With ωB97X-D3(BJ), we obtain for gaseous C2F (name: fluoroethynyl radical) an algebraically smallest Hirshfeld charge of an individual carbon atom of -0.16 e, a most positive carbon Hirshfeld atomic charge of 0.11 e, a Hirshfeld partial charge on fluorine of 0.04 e, a lowest Hirshfeld spin population (Nα − Nβ) on one C atom of 0.44, a highest carbon atomic spin population (Hirshfeld) of 0.46 and a Hirshfeld spin population ρ_spin(F) of 0.10.